Calculated properties

crystal  case  method  remark  oxygen-17 quadrupolar coupling C_Q [MHz]  η (EFG)
non-crystalline InGaZnO₄ formed by cooling at 270 kelvin per picosecond  O atom (bonded to 1 In, 1 Ga and 1 Zn; 2.78 Å from the defect) at an O vacancy (charge +2; the missing O was bonded to 2 In and 2 Zn; nearest metals In at 2.4 Å, Zn at 2.4 Å, In at 2.4 Å, Zn at 2.5 Å and Zn at 3.2 Å)  DFT (r2SCAN)  such values missed their lab check; a learned potential made the glass  5.26  0.26